Computed values

DFT-r2SCAN gives ScTi2InC (scandium titanium indium carbide) in P2/m, no. 10 a density of states within about 0.4 eV of the Fermi level of 0.651 states/eV per atom.
DFT-r2SCAN gives a Rb_Ba center in Ba2Nb5O9 (barium niobium oxide) in P4/mmm, no. 123 (1 of 4 replaced) a density of states within about 0.4 eV of the Fermi level of 0.181 states/eV per atom.
DFT-r2SCAN predicts that an Au_Ag center in Zr-Ag compound Zr2Ag in I4/mmm, no. 139 (1 of 9 replaced) has a density of states within about 0.4 eV of the Fermi level of 0.653 states/eV per atom.
DFT-PBEsol predicts that hexagonal Pd2Ge in P-62m has a density of states within about 0.4 eV of the Fermi level of 0.238 states/eV per atom.
SOGGA predicts that the Rh-Ru-Ni compound RhRu3Ni2 in Pm, no. 6 has a density of states within about 0.4 eV of the Fermi level of 1.339 states/eV per atom.
DFT-r2SCAN predicts that MgSc6In in P4/mmm has a density of states within about 0.4 eV of the Fermi level of 1.405 states/eV per atom.
DFT-HSE06 predicts that a V_Zn^{×} center (5-fold site) in Sc-Zn-Al compound Sc3Zn9Al2 in C2/m, no. 12 (28-site supercell) has a density of states within about 0.4 eV of the Fermi level of 0.391 states/eV per atom.
DFT-PBEsol gives a neutral Si vacancy (site 3 of 3) in Ca2Pt3NiSi4 in P-4m2 (30-atom cell) a density of states within about 0.4 eV of the Fermi level of 0.468 states/eV per atom.